formula & space group & system & method & remark & result & expt. \\
\hline
Ti3MoCN & Imm2 & - & GGA-PBEsol & - & volume 12.5 Å³/atom & - \\
WMoS4 & No. 164 & - & PBE+D3(BJ) & - & lattice constant a 3.152 Å; lattice constant c 24.23 Å & - \\
BiNbO4 & No. 13 & - & GGA-PBE & - & lattice constant a 5.288 Å; lattice constant b 5.738 Å; lattice constant c 5.410 Å; density 7.441 g/cm³; mean distance to the nearest neighbour 2.006 Å; β of the conventional cell 95.74 ° & BiNbO4 (phase not stated): density = 7.297 g/cm³ (from XRD lattice parameters) \\
rokühnite (H4FeO2Cl2) & - & (110)-oriented surface, 5.8 Å thin film & GGA-PBE & - & net moment 0.44 μB/atom & - \\
AlB2N2P(100) & No. 44 & 8.0 Å thin film & r²SCAN & - & ionization energy 4.25 eV & - \\
Sn2GeSi & P3m1 & Bi substituting for Sn (next to 4 Sn), 25% Bi & PBE+D3 & - & density of states within about 0.4 eV of the Fermi level 0.362 states/eV per atom & - \\
PtAu(11-20) & No. 187 & 9.7 Å thin film & WC & doubtful: it includes the strain energy of another functional's geometry & surface energy 1.62 J/m2 & - \\
SnPtS4 & P2/m & sheet, 2 layers & GGA-PBE & - & ionization energy 6.11 eV & - \\
ScInN2(010) & No. 12 & 8.1 Å thin film & DFT-LDA & doubtful: it includes the strain energy of another functional's geometry & surface energy 2.44 J/m2 & - \\
rock salt ScAs & No. 225 & neutral interstitial Cu (Cu_i), 32-atom simulation cell & DFT-LDA & - & density of states within about 0.4 eV of the Fermi level 0.191 states/eV per atom & - \\
TlYS2(11-20) & No. 166 & 7.9 Å thin film & WC & - & ionization energy 4.80 eV & - \\
Ge5C & No. 156 & neutral interstitial He (He_i), carbon-rich, 24 atoms/cell & GGA-PBEsol & - & defect formation energy 0.81 eV & - \\
GaAlPN & No. 24 & - & GGA-PBE & - & volume 15.3 Å³/atom & - \\
LuYO3 & No. 156 & Sc-on-Lu substitution (Sc_Lu), site fraction 1/6 & GGA-PBEsol & - & lattice constant a 3.572 Å; lattice constant c 5.716 Å; mean distance from the doped site to its 4 nearest neighbours 2.046 Å; change in volume per atom -0.628 % & - \\
InGa3AlP5(11-20) & No. 160 & 7.8 Å thin film & DFT-LDA & doubtful: it includes the strain energy of another functional's geometry & surface energy 0.90 J/m2 & - \\
LiBi & P4/mmm & (110) surface, 7.1 Å film & WC & - & calculated band gap 0.00 eV & bulk LiBi (α, L1_0, P4/mmm): band gap = 0 eV (a metal, no gap) \\
SnGe10Si & No. 6 & neutral Ge self-interstitial (Ge_i), supercell size: 24 atoms, reference: pure elements & GGA-PBEsol & doubtful: it includes the strain energy of another functional's geometry & defect formation energy 2.69 eV & - \\
HfTiSi4 & No. 38 & neutral Si-site vacancy (V_Si) (site 3 of 4), 30-atom simulation cell & GGA-PBE & - & density of states within about 0.4 eV of the Fermi level 0.293 states/eV per atom & - \\
Mg4GeSiO8 & No. 156 & - & GGA-PBE & - & lattice constant a 6.050 Å; lattice constant c 4.911 Å & - \\
γ-Ni2SiO4 & - & neutral Si-site vacancy (V_Si), 28-atom simulation cell & DFT-LDA & - & net spin moment of the cell 12.01 μB; largest spin moment on one atom 1.442 μB & - \\
Ge5Si2C3 & R3m & - & GGA-PBE & - & lattice constant a 3.469 Å; lattice constant c 44.66 Å; density 4.872 g/cm³; mean distance to the nearest neighbour 2.068 Å; shortest distance between two atoms 1.891 Å & - \\
Ge5Si3 & R3m & Mn substituting for Si (site 1 of 3), 1 in 12 & GGA-PBEsol & doubtful & lattice constant c 38.57 Å & - \\
CsCNS(100) & No. 62 & 8.2 Å thin film & TPSS & - & calculated band gap 4.38 eV & - \\
t-Se & - & neutral interstitial H (H_i), supercell size: 27 atoms, reference: pure elements & PBE+D4 & doubtful: it includes the strain energy of another functional's geometry & defect formation energy 1.08 eV & - \\
Cu & Fm-3m & - & PBE+D3 & - & density of states within about 0.2 eV of the Fermi level 0.298 states/eV per atom; mean Fermi velocity 11.13 10⁵ m/s & - \\
R8 Ge & - & neutral Ge vacancy (V_Ge) (site 1 of 2), 32-atom simulation cell & rev-vdW-DF2 & - & density of states within about 0.4 eV of the Fermi level 0.254 states/eV per atom & - \\
Ni3Al4(110) & No. 12 & 7.2 Å thin film & rev-vdW-DF2 & - & density of states within about 0.2 eV of the Fermi level 0.483 states/eV per atom & - \\
Hf2Zr2CN3 & No. 166 & neutral N-site vacancy (V_N) (next to 6 Zr), 32-atom simulation cell & r²SCAN & - & mean outward shift of the defect site's first shell of neighbours 0.051 Å; largest shift of a host atom 0.052 Å & - \\
Ga7FeSe8 & No. 156 & closely spaced impurity pair & GGA-PBEsol & - & net spin moment of the cell 6.04 μB; largest spin moment on one atom 2.531 μB & - \\
lautite (CuAsS) & - & (100)-oriented surface, 5.6 Å thin film & BLYP & - & calculated band gap 0.37 eV & - \\
ZnSnPAs & No. 25 & Al-on-Zn substitution (Al_Zn), site fraction 1/8 & PBE+D3(BJ) & - & calculated gap between filled and empty levels 0.000 eV & - \\
SnZnSSe & No. 160 & - & HSE06@PBE & - & calculated widest gap near the Fermi level 1.343 eV; calculated gap between filled and empty levels 1.343 eV & - \\